Simulation summary

Formula & Space group & Method & Mean Bader charge (Si) [e] & Mean Bader charge (Se) [e] \\
\hline
Si2Se & Cmcm & r²SCAN+rVV10 & 0.53 & -1.05 \\